Calculated properties

Compound  Symmetry  Method  Remark  Result
TlHBr  Immm  HSE06  doubtful  electron effective mass 0.55 mₑ
Au3AgZn4 intermetallic  R-3m  PET-OMat-S (machine-learned potential)  without LO-TO splitting  highest Γ-point phonon frequency 150 cm^-1
Cd2HgZnTe4  Pm  LDA  -  E_form -0.22 eV atom⁻¹
In2Ga2N3Sb  Amm2  HSE06  -  volume 17.4 Å3/atom